Computed values

| Formula | Space group | Functional | Result |
|---|---|---|---|
| Sr8P5Te | I-4 | r²SCAN+rVV10 | avg. Bader vol. (Sr) 20.1 Å3; avg. Bader vol. (P) 40.1 Å3; avg. Bader vol. (Te) 45.6 Å3 |
| monoclinic MgTi5O10 | P21/m, no. 11 | r²SCAN+U | avg. Bader vol. (Mg) 4.7 Å3; avg. Bader vol. (Ti) 7.5 Å3; avg. Bader vol. (O) 14.3 Å3 |
| TiFeCoSn | F-43m | r2SCAN | avg. Bader vol. (Ti) 10.0 Å3; avg. Bader vol. (Fe) 14.1 Å3; avg. Bader vol. (Co) 14.1 Å3; avg. Bader vol. (Sn) 17.9 Å3 |
| orthorhombic MgRuO4 | Pnc2, no. 30 | r2SCAN | avg. Bader vol. (Mg) 4.6 Å3; avg. Bader vol. (Ru) 9.3 Å3; avg. Bader vol. (O) 12.3 Å3 |
| hexagonal Hf6CoAs2 | P-62m, no. 189 | r2SCAN | avg. Bader vol. (Hf) 16.7 Å3; avg. Bader vol. (Co) 19.3 Å3; avg. Bader vol. (As) 23.9 Å3 |
| orthorhombic Mg8NiPt2 | Immm, no. 71 | r2SCAN | avg. Bader vol. (Mg) 7.0 Å3; avg. Bader vol. (Ni) 45.8 Å3; avg. Bader vol. (Pt) 47.5 Å3 |
| tetragonal La2Pd5Si2 | P4/mmm, no. 123 | r2SCAN | avg. Bader vol. (La) 19.5 Å3; avg. Bader vol. (Pd) 19.3 Å3; avg. Bader vol. (Si) 15.5 Å3 |
| YSi3 | I4/mmm | r2SCAN | avg. Bader vol. (Y) 15.0 Å3; avg. Bader vol. (Si) 18.5 Å3 |
| monoclinic Mg2Ni9P3 | C2/c, no. 15 | r2SCAN | avg. Bader vol. (Mg) 5.2 Å3; avg. Bader vol. (Ni) 12.0 Å3; avg. Bader vol. (P) 13.8 Å3 |
| cubic ThAl2 | Fd-3m, no. 227 | r2SCAN | avg. Bader vol. (Th) 25.5 Å3; avg. Bader vol. (Al) 19.7 Å3 |
| NbRh5Ge | P4/mmm | r2SCAN | avg. Bader vol. (Nb) 11.9 Å3; avg. Bader vol. (Rh) 16.0 Å3; avg. Bader vol. (Ge) 12.3 Å3 |
| tetragonal PaC2 | I4/mmm, no. 139 | r2SCAN | avg. Bader vol. (Pa) 17.4 Å3; avg. Bader vol. (C) 11.3 Å3 |
| monoclinic Ga4Al3 | C2/m, no. 12 | r2SCAN | avg. Bader vol. (Ga) 19.9 Å3; avg. Bader vol. (Al) 14.4 Å3 |
| tetragonal Sc4FeRu3 | I4/mmm, no. 139 | r2SCAN | avg. Bader vol. (Sc) 10.3 Å3; avg. Bader vol. (Fe) 19.3 Å3; avg. Bader vol. (Ru) 23.9 Å3 |
| trigonal Y3SbS2 | P-3m1, no. 164 | r2SCAN | avg. Bader vol. (Y) 16.0 Å3; avg. Bader vol. (Sb) 38.5 Å3; avg. Bader vol. (S) 28.3 Å3 |
| monoclinic La4PtAsS2 | P2/m, no. 10 | r²SCAN+rVV10 | avg. Bader vol. (La) 22.5 Å3; avg. Bader vol. (Pt) 34.1 Å3; avg. Bader vol. (As) 33.7 Å3; avg. Bader vol. (S) 29.1 Å3 |